TASK predicts that AlBiO₃ in C2/m, No. 12 (biaxial ε∥ = +2%, (001) plane) has a median of the energy distribution of optical transitions of 8.091 eV. MACE-MPA-0 (machine-learned potential) predicts that VMn₂Ge in P4/mmm, No. 123 (biaxial ε∥ = -1.2%, (100) plane) has an atomic volume of 12.1 Å3/atom.